Computed values

Calculations on LiCd3 in Pm-3m with DFT (PBE) yield an elastic Debye temperature of 167.3 K.
With PET-MAD-S 1.6 (machine-learned potential), we obtain for SnGeSi4 in Imm2 an elastic Debye temperature of 406.9 K.
With optB88-vdW, we obtain for Ga2AsN in #115 an elastic Debye temperature of 380.5 K.
With DFT (PBEsol), we obtain for TaScSrBaO6 in #216 an elastic Debye temperature of 532.7 K.
Calculations on NbTi3C4 in #221 with MACE-MPA-0 (machine-learned potential) yield an elastic Debye temperature of 901.0 K.
Calculations on InGa2AlSb3As in Cm with DFT (PBE) (remark: doubtful) yield an elastic Debye temperature of 242.2 K.
With PET-MAD-S 1.6 (machine-learned potential), we obtain for Mg3CdSeS3 in #25 an elastic Debye temperature of 289.2 K.
Calculations on Cd2Hg3SeTe4 in #8 with PET-OMat-S (machine-learned potential) yield an elastic Debye temperature of 146.3 K.
Calculations on CdZnO2 in #123 with optB88-vdW yield an elastic Debye temperature of 418.6 K.
With r2SCAN meta-GGA, we obtain for Sc2YN3 in #139 an elastic Debye temperature of 776.5 K.
Calculations on L10 PdAg with EAM (force field) yield an elastic Debye temperature of 251.4 K.
With MACE-MPA-0 (machine-learned potential), we obtain for Pd3Pt2NiSi3 in Pm an elastic Debye temperature of 293.7 K.
Calculations on Cd5ZnS2Se4 in #146 with MACE-MPA-0 (machine-learned potential) yield an elastic Debye temperature of 194.6 K.
Calculations on AlGaNP in #31 with PET-OMat-S (machine-learned potential) yield an elastic Debye temperature of 530.6 K.
With PET-MAD-S 1.6 (machine-learned potential), we obtain for SnZnTe2 in #123 an elastic Debye temperature of 223.1 K.
With PET-MAD-S 1.6+D3(BJ) (machine-learned potential), we obtain for CdZnSiS4 in Imma an elastic Debye temperature of 317.2 K.
With PET-OMat-S (machine-learned potential), we obtain for L12 Cu3Al an elastic Debye temperature of 364.3 K.
With MACE-MPA-0+D3(BJ) (machine-learned potential), we obtain for Zn2Ga2InAlO8 in #12 an elastic Debye temperature of 532.1 K.
Calculations on InAlMg2 in #10 with rev-vdW-DF2 yield an elastic Debye temperature of 271.4 K.
With rigid-ion Morse (force field), we obtain for SnGeSi2O8 in P1 an elastic Debye temperature of 300.5 K.
Calculations on In4AlGa3O12 in R3 with MACE-MPA-0 (machine-learned potential) yield an elastic Debye temperature of 506.3 K.
Calculations on CsRbCd2Br6 in Fm-3m with r2SCAN meta-GGA yield an elastic Debye temperature of 179.6 K.
Calculations on AlIn2BP4 in #8 with PET-OMat-S (machine-learned potential) yield an elastic Debye temperature of 385.0 K.
When Ni3Al (Pm-3m) is measured, the Debye temperature is 467 K (Cu3Au type, calorimetric, from fit over 10 to 15 K, heat capacity). With EAM (force field), we obtain for L12 Ni3Al an elastic Debye temperature of 457.4 K.
Calculations on Pb4TeSe3 in #221 with GFN1-xTB (tight binding) yield an elastic Debye temperature of 256.5 K.
With DFT (PBEsol), we obtain for NiPtGe in #59 an elastic Debye temperature of 281.2 K.
Calculations on AgTe2Se in #139 with PET-OMAD-S (machine-learned potential) yield an elastic Debye temperature of 195.8 K.
Calculations on Ag2BrCl in #123 with DFT (PBE) yield an elastic Debye temperature of 137.0 K.
With PET-OMat-S (machine-learned potential), we obtain for Si3GeSn2 in #44 an elastic Debye temperature of 292.9 K.
With DFT-LDA, we obtain for ScInO3 in R-3 an elastic Debye temperature of 528.2 K.
Calculations on Ru2PtNi in P3m1 with DFT (PBEsol) yield an elastic Debye temperature of 397.6 K.
With DFT (PBEsol), we obtain for W2NbTaO8 in #35 an elastic Debye temperature of 531.3 K.